Computed values

diamond cubic Si (space group Fd-3m), As on Si's site next to Pt on Si's site, charge 0, spin 1/2, about Cs symmetry, nucleus: Si with 3 Si at 2.34 to 2.36 Å and 1 As at 2.38 Å, 3.88 Å from the atom with the most spin, mean of 2 alike by r²SCAN on HSE06 geometries -> ∫(ρ↑ − ρ↓) dV over the atom's Voronoi cell 0.018 electrons
zinc blende SiGe, vacant Si site, an ordered alloy, charge -1, spin 3/2, about Td symmetry, nucleus: Si with 4 Ge at 2.40 to 2.42 Å, 2.42 Å from the atom with the most spin, mean of 12 alike by r²SCAN on HSE06 geometries -> ∫(ρ↑ − ρ↓) dV over the atom's Voronoi cell 0.054 electrons
alpha-quartz SiO2, complex of Si-site B and H at an interstitial site, charge +1, spin 1/2, about C1 symmetry, nucleus: Si with 4 O at 1.60 to 1.65 Å, 3.39 Å from the atom with the most spin by HSE06 (remark: HSE06, which gave the structure, may spread the hole too far) -> ∫(ρ↑ − ρ↓) dV over the atom's Voronoi cell -0.001 electrons, integrated s spin density inside the atomic PAW sphere -0.001 electrons, l = 1 component of the spin population in the atom's PAW sphere -0.003 electrons, d contribution to the site's PAW-sphere spin magnetisation 0.001 electrons
4H-SiC (space group P63mc, hexagonal), complex of C-site Cl and H at an interstitial site, 4H polytype, charge +1, spin 1/2, on the quasi-cubic site of C, about C1 symmetry, nucleus: C with 4 Si at 1.83 to 1.90 Å, 1.83 Å from the atom with the most spin by r²SCAN on HSE06 geometries -> ∫(ρ↑ − ρ↓) dV over the atom's Voronoi cell 0.029 electrons
beta-Si3N4, Si interstitial, charge +3, spin 1/2, about Cs symmetry, nucleus: Si with 3 N at 1.74 to 1.93 Å and 1 Si at 2.46 Å, part of the defect and with the most spin by HSE06 -> ∫(ρ↑ − ρ↓) dV over the atom's Voronoi cell 0.566 electrons, integrated s spin density inside the atomic PAW sphere 0.148 electrons, l = 1 component of the spin population in the atom's PAW sphere 0.142 electrons, d contribution to the site's PAW-sphere spin magnetisation 0.009 electrons
InGaZnO4 (indium gallium zinc oxide) (space group P2/m, monoclinic), Ga-site vanadium, Ga and Zn ordered in rows, charge +1, spin 1/2, about Cs symmetry, nucleus: In with 6 O at 2.14 to 2.22 Å, 3.63 Å from the atom with the most spin, mean of 2 alike by DD-PBE0 on HSE06 geometries -> ∫(ρ↑ − ρ↓) dV over the atom's Voronoi cell 0.003 electrons
monoclinic HfO2, B at an interstitial site, charge 0, spin 1/2, about C1 symmetry, nucleus: Hf with 7 O at 2.10 to 2.21 Å and 1 B at 2.36 Å, 2.36 Å from the atom with the most spin by PBEsol on HSE06 geometries (remark: this charge is never the stable one) -> ∫(ρ↑ − ρ↓) dV over the atom's Voronoi cell 0.201 electrons